First-principles data

compound	space group	system	method	remark	highest zone-center phonon frequency [cm-1]
HfVSi2O7	C2	at 1.5 GPa	DFT-PBEsol	without LO-TO splitting	1175
SrZnSi	P63/mmc	-	PET-OMat-S (machine-learned potential)	without LO-TO splitting	281